First-principles data

formula & system & method & remark & lowest formation energy of an interfacial Cu vacancy (against bulk Cu) [eV] & lowest formation energy of an interfacial Cu interstitial (against bulk Cu) [eV] \\
\hline
coincidence interface of Cu(111) with Ti-terminated TiN(111) & matched at 4:3 surface cells, rotated by 30°, TiN strained by -2.4% and -2.4% & r2SCAN & an idealized interface & 0.99 & 1.07 \\
coincidence interface of Cu(111) with O-terminated α-Al2O3(0001) & matched at 13:4 surface cells, rotated by 13.9°, Al2O3 strained by -4.2% and -4.2% & r2SCAN & an idealized interface; the partner is strained, as a thick film wouldn't be & 0.09 & 0.33 \\